Computed values

| Formula | Space group | Case | Method | Remark | Result |
|---|---|---|---|---|---|
| Fe-Co compound FeCo7 | Cmm2 | - | EAM (force field) | - | cell volume per atom 11 Å³/atom |
| Re4SSeTe6 | P3m1 | - | rSCAN | doubtful: it includes the strain energy of another functional's geometry | enthalpy of formation 0.1 eV per atom |
| GaIn2PAs2 | Cm | uniaxial [001] strain of +1% | HSE06@PBE | - | computed minimum vertical band gap 0.763 eV |
| potassium sodium chloride K2NaCl3 | P-3m1 | ordering with P3m1 symmetry, 17% of pairs unlike | r²SCAN | doubtful: it includes the strain energy of another functional's geometry | total energy with respect to the P-3m1 configuration with 33% unlike-atom pairs -0.045 meV/atom |